Simulation summary

CCo2 (Pnnm) by PBE -> average DOS within approximately ±0.2 eV of the Fermi level 0.925 states/eV per atom
C4PbSi3 (P3m1), uniaxial strain ε = +1.5% along [11-20] by GFN1-xTB (tight binding) (remark: without LO-TO splitting) -> ω_max(Γ) 853 cm^-1
bixbyite-type Al2O3 by HSE06@PBE -> computed bandgap 7.33 eV; vs experimental value: Al2O3 (α (sapphire), R-3c): band gap = 8.8 eV
AuFeNdSi3 (P-6m2) by r2SCAN (remark: doubtful: the average over energy may be far from the value at the Fermi level itself, and can even change the other way) -> average DOS within approximately ±0.2 eV of the Fermi level 1.142 states/eV per atom
NbSe8W3 (Pmm2), biaxial ε∥ = -1%, (010) plane by GFN1-xTB (tight binding) -> computed bandgap 0.00 eV
Ca3LaO12Ta3 (R3m) by HSE06@PBE -> computed Eg^dir 4.915 eV
ordered Sn0.5Si0.5O2 (Cmmm) by r2SCAN -> total (electronic + ionic) dielectric constant 12.5
ordered In0.5Ga1.5O3 (Cm), uniaxial strain ε = -2% along [001] by PBE -> longest In–X distance (X = first-shell neighbor) 2.064 Å, mean transverse strain ε_trans 0.880 %
ordered Sn0.5Ge0.5 (Pmma), shear strain of +1.5% between the [100] and [010] directions by GFN1-xTB (tight binding) -> lowest zone-center optical phonon frequency (negative if imaginary) 23.19 cm^-1
Al3PAsSb (P3m1) by HSE06 -> computed Eg^dir 1.296 eV
WMo (Cmmm) by PBE (remark: doubtful: the k-mesh, or the interpolation on it, may be too coarse) -> average DOS within approximately ±0.2 eV of the Fermi level 0.566 states/eV per atom
Lu3NTe3 (P-62m) by PET-OMat-S (machine-learned potential) -> bulk modulus B0 44 GPa